First-principles data

Formula, Space group, Functional, Result, expt.
Bi₂KOS₂Cl (001) surface, #129, r²SCAN+rVV10, surface energy 0.20 J/m2, -
calcium aluminum silicon nitride, #9, r²SCAN, shear modulus 101 GPa; Young's modulus 256 GPa, -
calcium monoaluminate (021) surface, #59, r²SCAN, ionization potential 5.43 eV, -
SnCd₂Li₄GeO₈, #6, HSEsol, magnetic moment 0.00 μB/atom, -
SnPd₄, #87, r²SCAN, bulk modulus 172 GPa, -
Ga₂CuSr₂P₃, #187, r²SCAN, electronic permittivity by r2SCAN 10.68, -
anti-bixbyite trizinc dinitride, -, OFR2, density 6.52 g/cm³; states at Fermi level 0.00 per eV per atom, density = 6.22 g/cm³ (cubic D5_3 type)
lead(II) selenate (100) surface, #141, r²SCAN+rVV10, ionization potential 7.69 eV, -